First-principles data

At the PET-OMat-S (machine-learned potential) level, rhombohedral HfCuNi₃Zn (R3m) shows a formation energy per atom of -0.4 eV per atom.
According to DFT-HSE06, BaLaCuS3 (Cmcm) has a formation energy per atom of -1.9 eV per atom.
At the PET-OMat-S (machine-learned potential) level, monoclinic VW₂S₄ (C2/m) shows a formation energy per atom of -0.6 eV per atom.
According to N12, AuAlSe2 (I-42d) has a formation energy per atom of -0.4 eV per atom.
At the vdW-DF2 level, monoclinic TlNbO₄ (P2/c) shows a formation energy per atom of -2.1 eV per atom.
According to DFT-PBEsol, In5PSb4 (R3m) has a formation energy per atom of -0.1 eV per atom.
At the LAK level, trigonal KGeO₆I (P312) shows a formation energy per atom of -1.3 eV per atom.
According to WC, NbAu (Cmme) has a formation energy per atom of -0.1 eV per atom.